Calculations on SrSiN2 (space group P21/c) with DFT (r2SCAN) yield a formation energy of -1.39 eV/atom.